Calculated properties

1. Sr3NF3 [Pm-3m, cubic]: PET-OMAD-S (machine-learned potential) Voigt–Reuss–Hill shear modulus 48.31 GPa, E_Hill 116.6 GPa, elastic modulus C11 148.4 GPa, elastic modulus C12 25.11 GPa, elastic modulus C44 41.01 GPa, Poisson's ratio (Hill) 0.206